When PdAuNiSn2 (P3m1) is calculated with r²SCAN, the formation energy from the elements is -0.24 eV atom⁻¹.

When the (100) surface of Y4Ru3Ni (I4/mmm) (9.5 Å film) is calculated with GGA-PBEsol, the specific surface energy is 1.61 J/m².

When La₄Ir₂Rh (C2/m) is calculated with r²SCAN, the cell volume per atom is 28.6 Å³/atom.

We ran GGA-PBEsol on Rh₂Zn (001) (I4/mmm) (21.9 Å film) and found that its specific surface energy is 2.94 J/m².